Co4NiIn5 [P4/mmm], (110) surface, 8.7 Å film; DFT (r2SCAN) (remark: doubtful); E_vac − E_F: 4.36 eV
Cs2NaMnH6(11-20) surface [#164], 12.4-Å-thick slab; MS0; largest local spin magnetic moment μ_spin: 1.960 μ_B
Ba2ZrSnO6 [#123], neutral O monovacancy (next to 2 Zr), 30-atom simulation cell, with respect to the elemental phases; DFT (r2SCAN); E_f: 7.07 eV
La4PtNi3 [#25]; PET-OMat-S (machine-learned potential); Debye temperature (elastic): 141.8 K
double perovskite La2ZnIrO6(010) surface, 5.7-Å-thick slab; HSE12s (remark: doubtful: this k-mesh is coarse for a metal); ionization potential: 5.63 eV
CeN [Fm-3m]; MS0; average DOS within approximately ±0.4 eV of the Fermi level: 1.153 states/eV per atom
ordered Zr0.5Ti0.5Te2 [#10], Co at the Ti position, 1-in-4 replacement; hybrid DFT (HSE06) (remark: doubtful: it includes the strain energy of another functional's geometry); substitution energy: 2.63 eV
CaNiAsN(100) surface [#129], 7.3-Å-thick slab; PBEsol+DMFT; calculated E_gap: 0.00 eV
Pd2Au3Sn2(100) surface [#12], 9.2-Å-thick slab; r2SCAN+SOC; E_vac − E_F: 4.60 eV
TaCo4Ag [#216]; r2SCAN-L; average DOS within approximately ±0.4 eV of the Fermi level: 1.125 states/eV per atom; spin polarisation of the electronic states near the Fermi level: -48.51 %; largest local spin magnetic moment μ_spin: 1.111 μ_B
Ra2CdBi2 [#15], In at the Cd position, 1-in-6 replacement; DFT (r2SCAN); a: 10.71 Å; cell parameter along the b axis: 15.06 Å; unit cell dimension c: 7.487 Å; mean dopant-site bond length (CN = 4): 3.068 Å; relative change in volume per atom: 0.531 %
WRh3(100) surface [#59], 6.5-Å-thick slab; hybrid DFT (HSE06); average DOS within approximately ±0.2 eV of the Fermi level: 0.767 states/eV per atom